DFT results

## (010) In$_{3}$Al$_{2}$P$_{3}$Sb$_{2}$ surface (space group Cm), 6.3 Å thick
DFT-HSE06 results
average nearest-neighbor distance: 2.486 Å
slab thickness between the outermost nuclei: 5.226 Å
shortest nearest-neighbor distance: 2.318 Å

## MoCo3Al2 (space group P4/mmm), (101) surface, 7.9 Å film
DFT-r2SCAN results
average nearest-neighbor distance: 2.409 Å
slab thickness between the outermost nuclei: 7.067 Å
shortest nearest-neighbor distance: 2.365 Å

## InGa2AsSb2 (space group Cm), (010) surface, 4.3 Å film
DFT-r2SCAN results
average nearest-neighbor distance: 2.520 Å
slab thickness between the outermost nuclei: 2.930 Å
shortest nearest-neighbor distance: 2.399 Å

## RuIrCo3 (space group Imm2), (010) surface, 7.1 Å film
DFT-PBEsol results
average nearest-neighbor distance: 2.447 Å
slab thickness between the outermost nuclei: 5.207 Å
shortest nearest-neighbor distance: 2.431 Å

## InS (space group R-3m), 2D sheet, 4L
HSE06+D3 results
average nearest-neighbor distance: 2.517 Å
thickness between the outermost atoms: 30.10 Å
average interlayer spacing: 8.331 Å

## (100) LaSc$_{2}$Al$_{2}$ surface (space group P4/mbm), 8.5 Å thick
DFT-r2SCAN results
average nearest-neighbor distance: 2.965 Å
slab thickness between the outermost nuclei: 7.018 Å
shortest nearest-neighbor distance: 2.912 Å

## SrPdAl3, (100) film, about 13 Å thick, with Mg for the outermost Al
DFT-PBEsol results
average nearest-neighbor distance: 2.645 Å
thickness between the outermost atoms: 11.89 Å
minimum distance d$_{min}$ from a substitution site to any atom in the rest of the slab: 2.539 Å

## (010) Ca$_{2}$PdAu surface (space group P2$_{1}$/m), 8.9 Å thick
DFT-r2SCAN results
average nearest-neighbor distance: 2.862 Å
slab thickness between the outermost nuclei: 6.591 Å
shortest nearest-neighbor distance: 2.764 Å

## CaAl2Si2-type BaMg2As2 (space group P-3m1), (11-20) surface, 8.9 Å film
DFT-HSE06 results
average nearest-neighbor distance: 2.750 Å
slab thickness between the outermost nuclei: 6.740 Å
shortest nearest-neighbor distance: 2.596 Å

## Cd3HgTe4 (space group P3m1), (11-20) surface, 11.5 Å film
DFT-HSE06 results
average nearest-neighbor distance: 2.794 Å
slab thickness between the outermost nuclei: 9.625 Å
shortest nearest-neighbor distance: 2.746 Å

## (010) W$_{4}$Mo$_{4}$Cr surface (space group Fmmm), 4.7 Å thick
DFT-r2SCAN results
average nearest-neighbor distance: 2.476 Å
slab thickness between the outermost nuclei: 2.945 Å
shortest nearest-neighbor distance: 2.345 Å

## (11-20) SrAg$_{2}$SeTe surface (space group P3m1), 4.5 Å thick
DFT-HSE06 results
average nearest-neighbor distance: 2.736 Å
slab thickness between the outermost nuclei: 3.056 Å
shortest nearest-neighbor distance: 2.610 Å

## ScIrAl$_{2}$, film, in (001) orientation,, ~14 Å thick, indexed on the ordered crystal's axes, outermost Al replaced by Ga
DFT-PBEsol results
average nearest-neighbor distance: 2.546 Å
thickness between the outermost atoms: 13.09 Å
minimum distance d$_{min}$ from a substitution site to any atom in the rest of the slab: 2.468 Å

## Hf$_{4}$Ru$_{3}$Ir, film, in (100) orientation,, thickness ≈ 11 Å, indexed as {110} in the underlying cubic cell, Co substituted for the outermost Ru
DFT-PBEsol results
average nearest-neighbor distance: 2.677 Å
thickness between the outermost atoms: 9.163 Å
minimum distance d$_{min}$ from a substitution site to any atom in the rest of the slab: 2.498 Å

## Pb$_{2}$CdO$_{2}$Cl$_{2}$ (space group C2/m), 2D sheet, 1-layer
r2SCAN+rVV10 results
average nearest-neighbor distance: 2.358 Å
thickness between the outermost atoms: 3.752 Å
length of lattice vector a: 3.793 Å
cell length b: 12.29 Å

## (100) Zr$_{2}$ZnIn surface (space group I4/mmm), 4.3 Å thick
DFT-r2SCAN results
average nearest-neighbor distance: 2.834 Å
slab thickness between the outermost nuclei: 2.592 Å
shortest nearest-neighbor distance: 2.793 Å